DFT results

amorphous InGaZnO₄, O atom (bonded to 2 In, 1 Ga and 1 Zn; 2.63 Å from the defect) at an O vacancy (charge 0; the missing O was bonded to 2 In and 2 Ga; nearest metals In at 1.6 Å, Ga at 2.0 Å, Ga at 2.4 Å, In at 2.6 Å and Zn at 2.9 Å); r²SCAN (remark: such values missed their lab check; a learned potential made the glass; the sign means little, as η is near 1); ¹⁷O quadrupolar coupling constant C_Q -3.56 MHz; asymmetry parameter of the nuclear quadrupole interaction 0.95